DFT results

- lithium calcium arsenide (LiCaAs) [Pnma], (001) facet, 15.7 Å film: DFT (LDA) (remark: doubtful: it includes the strain energy of another functional's geometry) surface energy per unit area 0.92 J/m^2
- Mg-W-Rh compound MgWRh2 [P4/mmm], (110) facet, 6.1 Å film: PET-OMat-S (machine-learned potential) surface energy per unit area 2.08 J/m^2